CoAuAgSn2 in P3m1, neutral Vac(Au), 30-atom supercell, referenced to the pure elements by GGA-PBEsol -> E_form 0.76 eV
In7GaSe6S2 in P3m1, neutral S(i), 48-atom supercell, referenced to the pure elements by r2SCAN+D3(BJ) -> E_form 0.87 eV
Ti4SiC2S in P-6m2, neutral Vac(Si), 32-atom supercell, referenced to the pure elements by HSE (remark: doubtful: it includes the strain energy of another functional's geometry) -> E_form 2.15 eV
GeSi8C in Imm2, neutral Vac(Si) (site 2 of 8), 50-atom supercell, referenced to the pure elements by GGA-PBEsol -> E_form 1.44 eV
YBiO2F2 in P-4m2, neutral Vac(F), 24-atom supercell, referenced to the pure elements by DFT-LDA (remark: doubtful: it includes the strain energy of another functional's geometry) -> E_form 5.53 eV
Y2ZnMnO6 in C2/m, neutral Vac(Zn), 40-atom supercell, referenced to the pure elements by GGA-PBEsol -> E_form 4.16 eV
B6P3AsSb2 in Cm, neutral As(B) (next to 1 P), 36-atom supercell, referenced to the pure elements by DFT-LDA (remark: doubtful: it includes the strain energy of another functional's geometry) -> E_form 2.96 eV
HfTiAl4 in F-43m, neutral Vac(Ti), 48-atom supercell, referenced to the pure elements by OFR2 (remark: doubtful: it includes the strain energy of another functional's geometry) -> E_form 2.70 eV
Sr2Rh3CuGa4 in P-4m2, neutral Rh-on-Ga antisite (site 3 of 3), 30-atom cell, from the pure elements by GGA-PBEsol -> E_form 1.46 eV
BaMgAu2Ga in I-4m2, neutral Vac(Au), 25-atom supercell, referenced to the pure elements by r2SCAN+D3(BJ) -> E_form 1.56 eV
cubic Mg2Si, neutral Vac(Si), supercell size: 48 atoms, chemical potential limit: Si-rich by LAK -> E_form 3.02 eV
MgAg2GeTe4 in I-42m, neutral Ge-on-Mg antisite, 32-atom cell, from the pure elements by r²SCAN -> E_form 2.56 eV